{"compound": "clean In0.5Ga0.5As(110) surface", "system": "F atom (in F2N; bonded to N; one of 2 alike) of reacted NF3 (split into F2N (on As) and F (on Ga and In)), surface coverage 0.69 nm⁻²", "method": "r²SCAN on r²SCAN+rVV10 geometries", "remark": "the alloy is an ordered stand-in; other products may be lower", "Q_Bader of F (ground state) [e]": -0.35, "initial-state F 1s CLS range over like atoms (max − min) [eV]": 0.06}
{"compound": "hydroxylated monoclinic HfO2(-111), with 2.3 terminal OH, 2.3 bridging OH and 2.3 H2O per nm²", "system": "F atom (bonded to Mo; one of 2 alike) of intact adsorbed MoF6, coverage 0.76 per nm²", "method": "r²SCAN on r²SCAN+rVV10 geometries", "remark": "a bond of the surface opens; less sure, as electrons probably drifted into a level that the hole pulls down", "atoms-in-molecules (AIM) charge on F with the core vacancy present and its charge counted [e]": 0.05, "increase in the adsorbate's Bader electron population with the core hole (an overestimate of the charge transfer)": 0.40}
{"compound": "NH2/H-terminated AlN(10-10) (one NH2 on each top-layer Al, one H on each top-layer N)", "system": "F atom (bonded to W; one of 6 alike) of intact adsorbed WF6, surface coverage 1.08 nm⁻²", "method": "r²SCAN on r²SCAN+rVV10 geometries", "remark": "at best metastable, as a reacted form is lower; a bond of the surface opens", "Q_Bader of F (ground state) [e]": -0.62, "atoms-in-molecules (AIM) charge on F with the core vacancy present and its charge counted [e]": 0.04, "increase in the adsorbate's Bader electron population with the core hole (an overestimate of the charge transfer)": 0.27, "initial-state F 1s CLS range over like atoms (max − min) [eV]": 0.43}
{"compound": "NiSi2", "space_group": "No. 225", "system": "F at an interstitial site, energetically preferred site, F with 8 Si and 6 Ni neighbors", "method": "r²SCAN", "q_Bader(F) [e]": -0.91, "volume of the F atom's Bader basin [Å3]": 8.2}
{"compound": "(0001) surface of β-Si3N4 with 6.0 F/nm² and 6.0 NH/nm²", "system": "surface F atom (bonded to Si, and to Al of the adsorbate; level with the adsorbate-free surface's top heavy atom) beside intact adsorbed AlEt3, surface coverage 0.67 nm⁻²", "method": "r²SCAN on r²SCAN+rVV10 geometries", "remark": "at best metastable, as a reacted form is lower", "Q_Bader of F (ground state) [e]": -0.90, "atoms-in-molecules (AIM) charge on F with the core vacancy present and its charge counted [e]": -0.10}
{"compound": "hydroxylated rutile SnO2(110), with 4.7 terminal OH and 4.7 bridging OH per nm²", "system": "F atom (in C2F3O2; bonded to C; one of 3 alike) of the adsorbed product of the step OH* + CF3COOH → O2CCF3* + H2O, coverage 0.78 per nm²", "method": "r²SCAN on r²SCAN+rVV10 geometries", "remark": "the product may have lower forms", "Q_Bader of F (ground state) [e]": -0.66, "atoms-in-molecules (AIM) charge on F with the core vacancy present and its charge counted [e]": 0.07, "increase in the adsorbate's Bader electron population with the core hole (an overestimate of the charge transfer)": 0.11}
{"compound": "clean monoclinic ZrO2(-111) surface", "system": "F atom (bonded to W; F-W 1.83 Å; one of 2 alike) of intact adsorbed WF6, surface coverage 0.75 nm⁻²", "method": "r²SCAN on r²SCAN+rVV10 geometries", "remark": "at best metastable, as a reacted form is lower", "Q_Bader of F (ground state) [e]": -0.55}
{"compound": "W2C", "space_group": "P-31m", "system": "F trapped at a vacancy of C, the lowest of the inequivalent C sites, F next to 6 W and 1 C", "method": "r²SCAN", "q_Bader(F) [e]": -0.84, "volume of the F atom's Bader basin [Å3]": 9.1}